Simulation summary

tin gallium nitride (Sn3GaN) in No. 63 by r2SCAN meta-GGA -> ΔH_f 0.44 eV per atom